DFT results

Within DFT-r2SCAN, H interstitial (H_i) near the interface, o-Hf0.5Zr0.5O2(100) on a-Al2O3 (1.4 Å into the orthorhombic Hf0.5Zr0.5O2 from interface 1, bonded to 1 O + 1 Zr at charge +1, bonded to 2 Hf + 1 Zr at charge -2) (remark: one site in one model; one charge is only metastable; the same calculation in HSE06 missed its lab check) is found to have a thermodynamic transition level (-1/-2) with respect to the valence band maximum of orthorhombic Hf0.5Zr0.5O2 of 5.07 eV.
Within TASK, H interstitial (H_i) near the interface, o-Hf0.5Zr0.5O2(100) on a-SiO2 (2.3 Å into the orthorhombic Hf0.5Zr0.5O2 from interface 1, bonded to 1 O at charge +1, bonded to 1 Si at charge -1) (remark: one site in one model; a metastable level in HSE06; the H stays a proton, with its electrons on the stack's own atoms; its depth differs with its charge; the same calculation in HSE06 missed its lab check) is found to have a thermodynamic transition level (+1/0) with respect to the valence band maximum of orthorhombic Hf0.5Zr0.5O2 of 4.94 eV and a thermodynamic transition level (0/-1) with respect to the valence band maximum of orthorhombic Hf0.5Zr0.5O2 of 0.78 eV.